First-principles data

Na6CSe (P-6m2); DFT (PBEsol); DOS near E_F (about ±0.2 eV): 0.217 states/eV per atom
barium disulfide (BaS2) (C2/c), +2% equibiaxial strain in (001); DFT (PBEsol); E(ε) − E(0): 3.492 meV per atom; average in-plane stress (σ_xx + σ_yy)/2 (tensile > 0): 1.014 GPa